Computed values

Li3PmSc2S6 (#12) by r2SCAN shifted to the HSE06 gap => n(589 nm, E ⊥ ab) 2.46, refractive index nb at 589 nm 2.63, RI at 589 nm (along a) 2.63
Rb2VF6 (#71) by r2SCAN+U shifted to the HSE06 gap => RI at 589 nm (along a) 1.51, refractive index nb at 589 nm 1.52, refractive index along the c axis at 589 nm 1.50
Cs2NaInBi2 (#72) by r2SCAN shifted to the HSE06 gap + spin-orbit coupling => RI at 589 nm (along a) 2.96, refractive index nb at 589 nm 3.13, refractive index along the c axis at 589 nm 3.36
Cu2ZrSeS2 (C2/m) by r2SCAN shifted to the HSE06 gap => refractive index nb at 589 nm 3.26, RI at 589 nm (vibration direction 20° from a) 3.26, index of refraction at 589 nm for light polarized 28° from the c-axis 3.83
Rb2NbI2Cl4 (Fmmm) by r2SCAN+rVV10 shifted to the HSE06 gap => RI at 589 nm (along a) 2.05, refractive index nb at 589 nm 1.92, refractive index along the c axis at 589 nm 2.12
K2VBr4Cl2 (#12) by r2SCAN+U+rVV10 shifted to the HSE06 gap => index of refraction at 589 nm for light polarized 36° from the c-axis 2.34, index of refraction at 35° to the b-axis for a wavelength of 589 nm 2.40, RI at 589 nm (vibration direction 52° from a) 2.82
C3H10CuO8 (P-1) by r2SCAN+rVV10 shifted to the HSE06 gap => index of refraction at 589 nm for light polarized 42° from the c-axis 1.46, RI at 589 nm (vibration direction 47° from a) 1.59, index of refraction at 32° to the b-axis for a wavelength of 589 nm 1.62
C16H11AgN4O3 (P-1) by r2SCAN+rVV10 shifted to the HSE06 gap => RI at 589 nm (vibration direction 22° from a) 1.60, n(589 nm, E nearly ⊥ ac) 1.83, index of refraction at 589 nm for light polarized 22° from the c-axis 2.72
Ag2InAsS4 (#1) by r2SCAN shifted to the HSE06 gap => refractive index at 589 nm nearly normal to the bc plane 3.10, n(589 nm, E nearly ⊥ ac) 3.39, index of refraction at 589 nm for light polarized 6° from the c-axis 3.49
La4Ti3O8S4 (#5) by r2SCAN shifted to the HSE06 gap => index of refraction at 589 nm for light polarized 7° from the c-axis 2.46, refractive index nb at 589 nm 2.55, refractive index at 589 nm nearly normal to the bc plane 2.62
CsTlTcBr6 (#5) by r2SCAN+rVV10 shifted to the HSE06 gap => n(589 nm, E ⊥ ab) 2.09, RI at 589 nm (along a) 2.40, refractive index nb at 589 nm 2.52
ZnTiO3 (zinc metatitanate) (#167) by r2SCAN shifted to the HSE06 gap => index of refraction at 589 nm for light polarized perpendicular to the c-axis 2.42, refractive index along the c axis at 589 nm 2.40
BaTm2NiO5 (Pnma) by r2SCAN+U shifted to the HSE06 gap => RI at 589 nm (along a) 2.06, refractive index nb at 589 nm 2.03, refractive index along the c axis at 589 nm 2.05
Rb2CaCe2S6 (#12) by r2SCAN+rVV10 shifted to the HSE06 gap => n(589 nm, E ⊥ ab) 2.17, refractive index nb at 589 nm 2.51, RI at 589 nm (along a) 2.52
YBi2ScO6 (#146) by r2SCAN shifted to the HSE06 gap => index of refraction at 589 nm for light polarized perpendicular to the c-axis 2.33, refractive index along the c axis at 589 nm 2.28
Rb3LaPu2Se6 (#12) by r2SCAN+rVV10 shifted to the HSE06 gap => refractive index (589 nm, nearly ⊥ ab plane) 2.14, RI at 589 nm (vibration direction 5° from a) 2.36, refractive index nb at 589 nm 2.39